First-principles data

tetragonal Ge1 Pt9 Zr2 in #123 / r2SCAN / ε_2^inter(3 eV): 25 / ε_2^inter(5 eV): 10